Simulation summary

Formula & Symmetry & Functional & Result \\
\hline
strontium mononitride & C2/m & DFT (r2SCAN) & ΔE_hull 0.0 meV per atom; crystal binding energy relative to isolated atoms 3.97 eV atom⁻¹; ρ_calc 3.95 g/cc \\
Ba6 Ni1 Pt2 & C2/m & r²SCAN+rVV10 & mean imaginary part of the interband dielectric function from 800 to 2500 nm 19 \\